We ran harmonic transition-state theory on RPBE//rev-vdW-DF2 on AlH2* + CuI* → AlH2I* + Cu* over Al/Cu-terminated η2-CuAl(001), axes labelled so that b < c < a (remark: the saddle is only one stage's, and another may be higher; DFT didn't follow the whole path) and found that its base-10 logarithm of the per-site forward rate constant in s⁻¹ at 200 °C and unit coverages is 7.3, its base-10 logarithm of the per-site forward rate constant in s⁻¹ at 300 °C and unit coverages is 8.2, its base-10 logarithm of the per-site forward rate constant in s⁻¹ at 400 °C and unit coverages is 8.8 and its base-10 logarithm of the per-site reverse rate constant in s⁻¹ at 300 °C and unit coverages is 10.7. We ran harmonic transition-state theory on r2SCAN+rVV10//rev-vdW-DF2 on the reaction Ru(dmpd)2* + O* → Ru(dmpd)* + CH3C(CH2)CHC(CH2)(CH3)O* on Ru(10-15) precovered with 5.9 O per nm² (1.69 nm² cell, dmpd: 2,4-dimethylpentadienyl) (remark: the same calculation in rev-vdW-DF2 missed its lab check on clean surfaces' barriers; the layer rearranges into a higher form than its reference, and a lower one may exist; the search may have missed a lower arrangement of the layer; DFT didn't follow the whole path; may be too fast, as any rise to the separated fragments isn't counted) and found that its base-10 logarithm of the per-site forward rate constant in s⁻¹ at 200 °C and unit coverages is -3.1, its base-10 logarithm of the per-site forward rate constant in s⁻¹ at 300 °C and unit coverages is 0.0 and its base-10 logarithm of the per-site forward rate constant in s⁻¹ at 400 °C and unit coverages is 2.2. When the reaction Rh(MeCp)(chd)* + O* → Rh(chd)* + cyclo[C(CH3)(O)CHCHCHCH]* on Rh(211) (chd: 1,3-cyclohexadiene) is calculated with harmonic transition-state theory on rev-vdW-DF2 (remark: this method missed its lab check on barriers; an adsorbate's ring lies on the surface, and has nearly left its metal; the barrier may be too low, as DFT didn't follow the whole path; only an estimate, as no saddle converged), the base-10 logarithm of the per-site forward rate constant in s⁻¹ at 200 °C and unit coverages is 0.3, the base-10 logarithm of the per-site forward rate constant in s⁻¹ at 300 °C and unit coverages is 2.5 and the base-10 logarithm of the per-site forward rate constant in s⁻¹ at 400 °C and unit coverages is 4.1. When the reaction RuCp2* → Ru(cyclo[CCHCHCHCH])(Cp)* + H* on Al-terminated RuAl(100) precovered with 3.1 CH3CH(CH2)CH3 per nm² (in-plane cell area 1.61 nm²) is calculated with harmonic transition-state theory on optB88-vdW//rev-vdW-DF2 (remark: the same calculation in rev-vdW-DF2 missed its lab check on clean surfaces' barriers; the saddle has no imaginary mode on a rigid slab; may be too fast, as any rise to the separated fragments isn't counted), the 200 °C forward rate constant, log10(k/s⁻¹) is 0.2, the 300 °C forward rate constant, log10(k/s⁻¹) is 2.3, the 400 °C forward rate constant, log10(k/s⁻¹) is 3.7 and the log10 of the reactive sticking probability at 300 °C, assuming no blocking by the layer is -7.3. When dissociation of adsorbed Al(CH3CH(CH2)CH3)I into adsorbed Al(CH3CH(CH2)CH3) and an adsorbed I atom on Al-terminated D023-ZrAl3(110) is calculated with harmonic transition-state theory on r2SCAN+rVV10//rev-vdW-DF2 (remark: the same calculation in rev-vdW-DF2 missed its lab check on barriers), the 200 °C forward rate constant, log10(k/s⁻¹) is 12.1, the 300 °C forward rate constant, log10(k/s⁻¹) is 12.1, the 400 °C forward rate constant, log10(k/s⁻¹) is 12.2 and the base-10 logarithm of the per-site reverse rate constant in s⁻¹ at 300 °C and unit coverages is 11.6. We ran harmonic transition-state theory on optB88-vdW//rev-vdW-DF2 on the reaction Ir(hfac)(CO)2* → Ir(CO)2* + hfac* on Ir(211) precovered with 5.5 CH3 per nm² (1.82 nm² cell, hfac: hexafluoroacetylacetonate) (remark: the same calculation in rev-vdW-DF2 missed its lab check on clean surfaces' barriers; may be too fast, as any rise to the separated fragments isn't counted) and found that its 200 °C forward rate constant, log10(k/s⁻¹) is 8.2, its 300 °C forward rate constant, log10(k/s⁻¹) is 9.1, its 400 °C forward rate constant, log10(k/s⁻¹) is 9.7 and its log10 of the reactive sticking probability at 300 °C, assuming no blocking by the layer is 0.0. We ran harmonic transition-state theory on optB88-vdW//rev-vdW-DF2 on the reaction Ni(dmap)* + H* → Ni* + Hdmap* on Ni/Si-terminated NiSi(010) (axes b < a < c) (Hdmap: 1-dimethylamino-2-propanol, dmap: 1-dimethylamino-2-propoxide) (remark: the same calculation in rev-vdW-DF2 missed its lab check on barriers; only an estimate, as no saddle converged) and found that its base-10 logarithm of the per-site forward rate constant in s⁻¹ at 200 °C and unit coverages is -6.3, its base-10 logarithm of the per-site forward rate constant in s⁻¹ at 300 °C and unit coverages is -2.8, its base-10 logarithm of the per-site forward rate constant in s⁻¹ at 400 °C and unit coverages is -0.4 and its base-10 logarithm of the per-site reverse rate constant in s⁻¹ at 300 °C and unit coverages is 11.6. When the reaction (CH3)2NNH2* → N(CH3)2* + NH2* on Mo(110) precovered with 2.9 (CH3)3CN per nm² (1.75 nm² cell) is calculated with harmonic transition-state theory on r2SCAN+rVV10//rev-vdW-DF2 (remark: the same calculation in rev-vdW-DF2 missed its lab check on clean surfaces' barriers; may be too fast, as any rise to the separated fragments isn't counted), the 200 °C forward rate constant, log10(k/s⁻¹) is 8.5, the 300 °C forward rate constant, log10(k/s⁻¹) is 9.2 and the 400 °C forward rate constant, log10(k/s⁻¹) is 9.7. We ran harmonic transition-state theory on rev-vdW-DF2 on the reaction AlH3(N(CH3)3)* → AlH3* + N(CH3)3* on Al-terminated Al3Ti(110) precovered with 3.6 CH3CH(CH3)O per nm² (in-plane cell area 1.4 nm²) (remark: this method missed its lab check on clean surfaces' barriers; the layer rearranges into a higher form than its reference, and a lower one may exist; the barrier may be far too high, as the top wasn't joined to the reactant; no saddle, as the path falls straight to the products; may be too fast, as any rise to the separated fragments isn't counted) and found that its 200 °C forward rate constant, log10(k/s⁻¹) is 6.2, its 300 °C forward rate constant, log10(k/s⁻¹) is 7.4, its 400 °C forward rate constant, log10(k/s⁻¹) is 8.3 and its log10 of the reactive sticking probability at 300 °C, assuming no blocking by the layer is -4.8. When the reaction SiHCl3* → SiHCl2* + Cl* on Si-terminated C54-TiSi2(111) precovered with 3.9 (Cp) per nm² (in-plane cell area 1.82 nm²) is calculated with harmonic transition-state theory on r2SCAN+rVV10//rev-vdW-DF2 (remark: the same calculation in rev-vdW-DF2 missed its lab check on clean surfaces' barriers; the layer has a lower arrangement that the search missed), the 200 °C forward rate constant, log10(k/s⁻¹) is -8.7, the 300 °C forward rate constant, log10(k/s⁻¹) is -5.1, the 400 °C forward rate constant, log10(k/s⁻¹) is -2.6 and the log10 of the reactive sticking probability at 300 °C, assuming no blocking by the layer is -17.9. When the reaction Cu(acac)2* → Cu(CH3C(O)CHC(CH2)O)(acac)* + H* on Al/Cu-terminated θ-CuAl2(101) (acac: acetylacetonate) is calculated with harmonic transition-state theory on RPBE//rev-vdW-DF2 (remark: it probably has a faster way to split), the 200 °C forward rate constant, log10(k/s⁻¹) is 2.4, the 300 °C forward rate constant, log10(k/s⁻¹) is 4.1, the 400 °C forward rate constant, log10(k/s⁻¹) is 5.2, the base-10 logarithm of the per-site reverse rate constant in s⁻¹ at 300 °C and unit coverages is 9.0 and the log10 of the reaction probability per incident gas molecule at 300 °C is 0.0. We ran harmonic transition-state theory on rev-vdW-DF2 on CH3C(CH3)CH3* → CH3C(CH2)CH3* + H* on Hf/N-terminated HfN(100) (remark: this method missed its lab check on barriers) and found that its 200 °C forward rate constant, log10(k/s⁻¹) is 0.0, its 300 °C forward rate constant, log10(k/s⁻¹) is 2.3, its 400 °C forward rate constant, log10(k/s⁻¹) is 4.0 and its base-10 logarithm of the per-site reverse rate constant in s⁻¹ at 300 °C and unit coverages is 3.5. We ran harmonic transition-state theory on rev-vdW-DF2 on the dissociation of adsorbed AlCl3 into adsorbed AlCl2 and Cl on Al/Rh-terminated RhAl(110) with 11.9 preadsorbed F atoms per nm² (in-plane cell area 1.01 nm²) (remark: this method missed its lab check on clean surfaces' barriers; the surface itself rearranges; the layer rearranges into a lower form than its reference; an adsorbed state may be short-lived; it may split as it lands; counts from the reactant's rearranged layer; may include a further rebuilding of the surface; may be too fast, as any rise to the separated fragments isn't counted) and found that its 200 °C forward rate constant, log10(k/s⁻¹) is 12.2, its 300 °C forward rate constant, log10(k/s⁻¹) is 12.3 and its 400 °C forward rate constant, log10(k/s⁻¹) is 12.3.